Computed values

transition-state theory on optB88-vdW//r2SCAN+rVV10 (no better than guessing on published processes) predicts that the initial uptake of dicarbonyl(methylcyclopentadienyl)(nitrosyl)molybdenum after the inhibitor acetylacetone (enol) (100 Pa; a layer with a one-molecule gap in each cell wherever it stays) on TiN(100) (bare) versus OH-terminated a-SiO$_{2}$ at 4.1 per nm² (10 Pa precursor partial pressure) (remark: r2SCAN+rVV10 missed its lab check on sticking probabilities; first steps on ideal surfaces, not a film's selectivity; one patch of a glass that a learned potential made; the limits are for a further step that takes 1 s or no time; the slab has a lower form; this approach missed its lab check on selectivity; uptake on TiN(100) is rough) has a lower-bound log₁₀ uptake-rate ratio, TiN(100)/SiO$_{2}$, at 150 °C of -7.6 and an upper-bound log10 uptake-rate ratio TiN(100)/SiO$_{2}$ at 150 °C of 3.4.